Simulation summary

[r²SCAN+rVV10 shifted to the HSE06 gap] Rb2CuPuBr6 in C2/m: onset of direct absorption at 1 per μm = 3.13 eV, calculated onset above band gap = 0.07 eV, onset of direct absorption at 10 per μm = 5.10 eV, direct absorption at 589 nm = 0.00 per μm, efficiency of an ideal solar cell 0.5 μm thick by direct absorption = 2.2 %
[r²SCAN + SOC] FeNi in Pmmn: orbital moments (spins along a, Fe) = 0.044 μB, orbital moments (spins along c, Fe) = 0.050 μB
[DFT-r2SCAN] Nb₂IrPd in P4/mmm: field gradient's asymmetry (Nb) = 0.29, field gradient Vzz (Ir) = -4.62 ×10²¹ V/m², field gradient's asymmetry (Ir) = 0.00
[DFT-r2SCAN] Zr6MnGe2 in P-62m: mean field temperature = 451 K, Curie Weiss temperature = 451 K, magnon bandwidth = 168 meV, spin wave stiffness = 572 meV Å², exchange stiffness = 2.9 pJ/m
[HSE06 + SOC] La2Cu2O2TeSe in P4mm, electrons: Seebeck coefficient at 900 K (doping 1e+18 per cm³) = -664 μV/K, Seebeck coefficient at 900 K (doping 1e+19 per cm³) = -467 μV/K, Seebeck coefficient at 900 K (doping 1e+20 per cm³) = -281 μV/K, Seebeck coefficient at 900 K (doping 1e+21 per cm³) = -147 μV/K
[r²SCAN + SOC] Sr₂CaTe₃ in P3̄m1, p-type conduction: Seebeck coefficient at 300 K (doping 1e+21 per cm³) = 23 μV/K
[HSE06 + SOC] Sr₆SnO₈ in Fm3̄m, p-type conduction: Seebeck coefficient at 300 K (doping 1e+18 per cm³) = 716 μV/K, Seebeck coefficient at 300 K (doping 1e+19 per cm³) = 517 μV/K, Seebeck coefficient at 300 K (doping 1e+20 per cm³) = 319 μV/K, Seebeck coefficient at 300 K (doping 1e+21 per cm³) = 129 μV/K
[DFT-r2SCAN] Co₂NiPt in I4̄m2: field gradient Vzz (Ni) = 0.53 ×10²¹ V/m², quadrupole coupling size (Ni) = 2.07 MHz, highest NQR line (Ni) = 1.04 MHz, field gradient Vzz (Pt) = 2.49 ×10²¹ V/m², field gradient's asymmetry (Pt) = 0.00
[r²SCAN+rVV10] ZnIn2Te2Se2 in C2: rms displacement at 298 K (Zn, a) = 0.127 Å, rms displacement at 298 K (Zn, b) = 0.133 Å, rms displacement at 298 K (Zn, c) = 0.127 Å, rms displacement at 298 K (In, a) = 0.118 Å, rms displacement at 298 K (In, b) = 0.121 Å, rms displacement at 298 K (In, c) = 0.126 Å
[DFT-r2SCAN] OsAl₂ in I4/mmm: field gradient Vzz (Os) = -32.4 ×10²¹ V/m², field gradient's asymmetry (Os) = 0.00, quadrupole coupling size (Os) = 673 MHz, highest NQR line (Os) = 337 MHz
[DFT-r2SCAN] Rb₃Na₂IrO₆ in C2/m: field gradient Vzz (Ir) = -6.38 ×10²¹ V/m², field gradient's asymmetry (Ir) = 0.61
[r²SCAN + SOC] Rh2CrSb in I4/mmm: orbital moments (spins along c, Cr) = 0.019 μB, orbital moments (spins along c, Sb) = 0.002 μB, orbital moments (spins along a, Cr) = 0.009 μB, orbital moments (spins along a, Sb) = 0.003 μB